{"formula": "TiCrIrZn", "sg": "F-43m", "xc": "PBEsol+DMFT", "max. long-lived d moment (PM state) [μB]": 3.108, "instantaneous d-shell moment (maximum over sites) [μB]": 3.408}
{"formula": "NiTi", "sg": "P31m, No. 157", "case": "uniaxial strain ε = -2% along [0001]", "xc": "PBEsol+DMFT", "max. long-lived d moment (PM state) [μB]": 0.301, "instantaneous d-shell moment (maximum over sites) [μB]": 1.659, "quasi-particle mass in units of the bare band mass": 1.316}
{"formula": "Hf₃VS₈", "sg": "R-3m, No. 166", "xc": "PBEsol+DMFT", "max. long-lived d moment (PM state) [μB]": 0.999, "instantaneous d-shell moment (maximum over sites) [μB]": 1.896, "quasi-particle mass in units of the bare band mass": 1.827}
{"formula": "VS₂", "sg": "P4₂/mnm, No. 136", "case": "[001]–[110] shear strain: +2.25%", "xc": "PBEsol+DMFT", "max. long-lived d moment (PM state) [μB]": 0.463, "instantaneous d-shell moment (maximum over sites) [μB]": 1.855, "quasi-particle mass in units of the bare band mass": 1.412}